Crystal, Functional, Remark, "Forward barrier E_a,fwd, referenced to the adsorbed reactant [eV]", Saddle-point energy with respect to the gaseous reactant [eV]
NH3* dissociation to NH2* + H* at the (110) surface of molybdenum, r2SCAN+rVV10//rev-vdW-DF2, the same calculation in rev-vdW-DF2 missed its lab check, 0.78, -0.44